Calculated properties

Compound & Symmetry & System & Method & Result \\
\hline
ZrCu$_2$Te$_3$ & C2/m, monoclinic & - & r²SCAN+rVV10 & V/N 24.8 Å³/atom \\
Be$_3$Ni$_4$Si(11$\bar{2}$0) surface & R$\bar{3}$m, rhombohedral & without spin polarization & r²SCAN & workfunction 5.20 eV \\